Simulation summary

r2SCAN meta-GGA run on ScMn4Al8 (space group I4/mmm) finished: formation energy = -0.34 eV per atom
r2SCAN meta-GGA run on Hg12Ga intermetallic (space group Im-3, cubic) finished: volume = 25.9 Å³ per atom